First-principles data

lithium iron tungsten oxide Li2FeWO6 [P1] by HSE06 hybrid DFT -> largest sphere-integrated Fe moment magnitude 3.31 μB, largest sphere-integrated O moment magnitude 0.16 μB
AuSiF6 [P-1] by HSE06 hybrid DFT -> largest sphere-integrated Au moment magnitude 0.65 μB